- monoclinic Cu₂ZnSiS₄ (Pc), P on the Si site (P_{Si}): r2SCAN with HSE06 band edges ε(1+/0) − E_v 1.66 eV, E_c − ε(1+/0) 1.40 eV, ε(0/1-) − E_v 1.86 eV, E_c − ε(0/1-) 1.19 eV, ε(1-/2-) − E_v 2.91 eV, E_c − ε(1-/2-) 0.14 eV